formula & space group & system & method & remark & result \\
\hline
Cu$_{3}$LaO$_{4}$ & Pm$\bar{3}$n & under 4 GPa & mBEEF & - & density of states within about 0.4 eV of the Fermi level 0.400 states/eV per atom \\
TaSiGe & P3$_{1}$12 & - & r2SCAN+SOC & - & volume 15 Å³ per atom \\
AlNaSe$_{2}$ & I4/mcm & - & HSE06 & - & calculated smallest direct gap 3.649 eV \\
Lu4Co2NiZn & R-3m & - & WC & - & density of states within about 0.2 eV of the Fermi level 0.707 states/eV per atom \\
CsPbI3 & Cmcm & - & PET-MAD-S 1.6 (machine-learned potential) & - & elastic Debye temperature 108.1 K \\
Sc8ZrP6 & R-3 & at 1.5 GPa & r2SCAN & - & density of states within about 0.4 eV of the Fermi level 0.442 states/eV per atom \\
NiCu$_{5}$Co$_{4}$ & P2/m & ε_[100] = +1.6%, uniaxial & LDA & - & net moment 0.7 μB per atom \\
CuFeBa$_{2}$O$_{4}$ & C2/m & under 4.5 GPa & r2SCAN & - & largest spin moment on one atom 2.528 μB \\
Co$_{2}$PdCuO$_{4}$ & P2/m & - & PBEsol & doubtful & refractive index at 589 nm 3.202 \\
Y$_{4}$La & R$\bar{3}$m & - & PET-OMat-S (machine-learned potential) & - & elastic constant C44 15.72 GPa; Poisson's ratio (Hill average) 0.280; longitudinal speed of sound in a polycrystal 3.389 km/s; transverse speed of sound in a polycrystal 1.874 km/s; elastic Debye temperature 193.1 K \\
AuSr$_{2}$LiO$_{4}$ & P4/mmm & (001) biaxial strain, ε = -1% & WC & - & calculated band gap 1.3 eV \\
Al$_{2}$Zn$_{2}$Ti$_{2}$Hf & C2/m & (001) biaxial strain, ε = +2.25% & r2SCAN & - & volume 17 Å³ per atom \\